DFT results

Within MACE-MPA-0 (machine-learned potential), rhombohedral RuCu4 [#166] is found to have a lowest optical-branch frequency at the BZ center (negative for an imaginary mode) of 64.55 cm⁻¹.
tetragonal ZrCuSi2 [#129] was studied in BLYP (remark: doubtful: it includes the strain energy of another functional's geometry), where its ΔHf equals -0.33 eV per atom.